First-principles data

| Formula | Space group | Theory | Net spin moment (with spin-orbit coupling) [μB per formula unit] |
|---|---|---|---|
| Bi2La4N | P2_1/m, monoclinic | r²SCAN+rVV10 | 0.48 |
| Mo10O30Tl3 | C2/m, monoclinic | r²SCAN+U | 1.00 |
| Sc8GaSn2 | C2/m | DFT (r2SCAN) | 1.86 |
| K2TiOs3O12 | C2 | DFT (r2SCAN) | 0.99 |
| Am2I3O | C2/m, monoclinic | r²SCAN+rVV10 | 12.70 |
| Fr4RbBr4 | I4/m | r²SCAN+rVV10 | 0.95 |
| La3AuIn2 | P4/mmm | DFT (r2SCAN) | 0.29 |
| Ir2PdV | Amm2, orthorhombic | DFT (r2SCAN) | 0.05 |